Calculated properties

PBEsol ΔSCF on r²SCAN+rVV10 geometries run on bare (010) surface of NiSi (space group Pnma, b < a and b < c), Ni atom (bonded to 4 C, and to Si and 2 Ni of the surface) of intact adsorbed Ni(CO)4, coverage 0.89 per nm² (remark: its lab check passed, but had no case like this; the thin slab distorts; the surface is metastable, as it has a lower form; partly dissociated, with a bond stretched by over 18%; at best metastable, as a reacted form is lower; less sure for a transition metal in a compound) finished: ΔE_B(Ni 2p3/2) relative to the substrate line = 0.38 eV